Calculated properties

rhombohedral Co₅Pd (space group #155), -1% uniaxial strain along [1-100]; SCAN; DOS near E_F (about ±0.2 eV) 0.707 states/eV per atom; DOS spin polarization near E_F -65.46 %; maximum spin magnetic moment on a single atom 1.898 μB
monoclinic Sc₄AlN₅ (space group #12); HSE03; calculated lowest direct band-gap energy E_dir 2.207 eV